Calculated properties

tetragonal RaPo3(100) slab in P4/mbm, No. 127, 8.2-Å-thick slab by PET-MAD-S 1.6 (machine-learned potential) => surface energy per unit area 0.21 J/m2
trigonal Pt3CuAl6 intermetallic in P3m1, No. 156 by HSE (remark: doubtful: it includes the strain energy of another functional's geometry) => E_f -0.94 eV per atom
hexagonal Ca2PdAl3 intermetallic in P63/mmc, No. 194, point defect Sr_Ca, 1 out of 12 by GGA-PBEsol => mean density of states in a window of roughly ±0.4 eV centred on EF 0.429 states/eV per atom
tetragonal Mg4Ag3Ga intermetallic in P4/mmm, No. 123 by r²SCAN (remark: doubtful: the k-mesh, or the interpolation on it, may be too coarse) => a-axis length 3.242 Å, lattice parameter c 13.86 Å
LuSn2 intermetallic, (001)-cut slab, ≈8 Å thick, Lu → Y substitution at the outermost Lu sites by r²SCAN (remark: doubtful) => mean density of states in a window of roughly ±0.2 eV centred on EF 0.434 states/eV per atom
tetragonal ordered Zr0.5Ti0.5PtSi in P-4m2, No. 115, point defect Ge_Si (site 2 of 2), 1 out of 8 by BEEF-vdW => computed maximum bandgap in the neighbourhood of the Fermi energy 0.950 eV, computed highest occupied to lowest unoccupied eigenvalue gap 0.950 eV
rhombohedral rubidium manganese mercury chloride (Rb2MnHgCl6) in R-3, No. 148, (10-10)-oriented surface, 8.4-Å-thick slab by r²SCAN (remark: not the ground state) => electron affinity 3.68 eV
triclinic ScSeS(100) slab in P-1, No. 2, 11.2-Å-thick slab by DFT-LDA (remark: doubtful: the k-mesh, or the interpolation on it, may be too coarse) => electron affinity 4.05 eV
tetragonal barium tantalum oxide (Ba2Ta5O9) in P4/mmm, No. 123, point defect V_Ta× (6-fold site), 32-atom supercell, referenced to the pure elements by MACE-MPA-0 (machine-learned potential) => formation enthalpy 2.47 eV
Pb2HgO2Cl2 in C2/m, (110) surface, 7.3 Å film by r²SCAN => surface energy per unit area 0.32 J/m2
monoclinic Br2ICl in C2/m, No. 12 by vdW-DF (remark: doubtful) => conduction-band effective mass 3.13 m_e
orthorhombic ordered PbSe0.375S0.375Te0.25 in F222, No. 22 by HSE => mean interatomic distance between sulfur and its 6 nearest neighbouring atoms 3.081 Å
orthorhombic indium gallium aluminum nitride (InGa3Al2N6) in Pmm2, No. 25, point defect C_N (site 2 of 4), 1 out of 12 by GGA-PBEsol => energy of substitution 3.84 eV
AgBO2 in C2/m by r²SCAN => a-axis length 10.09 Å, lattice parameter b 4.033 Å, lattice parameter c 5.128 Å
hexagonal Zr6FeSn2 intermetallic in P-62m, No. 189 by GGA-PBEsol => E_f -0.46 eV per atom
orthorhombic Co7Pt intermetallic in Immm, No. 71 by EAM (force field) => volume per atom 11.5 A^3/atom
tetragonal calcium hydride iodide in P4/nmm, No. 129, two-dimensional crystal, number of layers: 3 by PBEsol+D3(BJ) (remark: doubtful: the result may owe much to the strain of another method's geometry) => computed bandgap energy 3.39 eV
rhombohedral lithium azide in R-3m, No. 166, point defect C_N (1-fold site), 1 out of 24 by BEEF-vdW => total spin moment ms of the cell 0.998 μB, largest atomic spin magnetic moment 0.373 μB
rhombohedral AgCu6 intermetallic in R-3, No. 148 by HISS => mean density of states in a window of roughly ±0.4 eV centred on EF 0.218 states/eV per atom
monoclinic lanthanum orthotantalate in P21/c, No. 14, point defect Hf_La, 1 out of 4 by r²SCAN+rVV10 => energy of substitution 2.24 eV
monoclinic manganese tin oxide (Mn4SnO8) in C2/m, No. 12, point defect V_O× (site 2 of 3), 26 atoms/cell by r²SCAN0 (remark: not the ground state; doubtful: the cell, or its vacuum, may be too small for this result) => computed maximum bandgap in the neighbourhood of the Fermi energy 3.315 eV, computed highest occupied to lowest unoccupied eigenvalue gap 3.315 eV
trigonal strontium manganese chromium oxide (SrMnCr2O8) in P-3, No. 147, point defect W_Cr, 1 out of 6 by GGA-PBEsol (remark: not the ground state) => total spin moment ms of the cell 15 μB, largest atomic spin magnetic moment 3.786 μB
rhombohedral Au2Cu3 intermetallic in R-3m, No. 166, (0001)-oriented surface, 10.7-Å-thick slab by GGA-PBEsol => surface energy per unit area 1.47 J/m2; vs observed: Cu0.6Au0.4 (alloy): mean surface energy 0.93 J/m² (1123 K)
hexagonal caesium tetrafluoroaluminate in P-62m, No. 189, point defect Hg_Al, 1 out of 6 by r²SCAN+D3(BJ) => total spin moment ms of the cell 1 μB, largest atomic spin magnetic moment 0.335 μB
orthorhombic Ta3Mo intermetallic in Immm, No. 71, point defect V_Ta× (site 1 of 2), 36 atoms/cell by r²SCAN => largest host-atom relaxation distance 0.096 Å
orthorhombic K4IBrCl2F4 in Amm2, No. 38 by r²SCAN => conduction-band effective mass 1.39 m_e
tetragonal Ti3CN2(100) slab in P4/nmm, No. 129, 4.5-Å-thick slab by MACE-MPA-0 (machine-learned potential) => surface energy per unit area 3.09 J/m2
cubic NbRh7 intermetallic in Fm-3m, No. 225, point defect V_Nb×, 32-atom supercell, Nb-rich conditions by PET-OMat-S (machine-learned potential) => formation enthalpy 2.70 eV
YGaCO in C2/m by GGA-PBEsol => volume per atom 13.4 A^3/atom
monoclinic WV3SeTe7 in Cm, No. 8, point defect Vac_Te× (site 5 of 7), 36 atoms/cell by r²SCAN => mean density of states in a window of roughly ±0.4 eV centred on EF 0.293 states/eV per atom, DOS spin polarization near EF 44.57 %, total spin moment ms of the cell 11.02 μB, largest atomic spin magnetic moment 1.837 μB
Sr3SiO in Pnma, (001) surface, 3.5 Å film by AM05 (remark: doubtful: it includes the strain energy of another functional's geometry) => surface energy per unit area 0.84 J/m2
cubic magnesium methanide in Fm-3m, No. 225, point defect Pd_Mg, with 3.85% palladium by HSE => total spin moment ms of the cell 2 μB, largest atomic spin magnetic moment 0.499 μB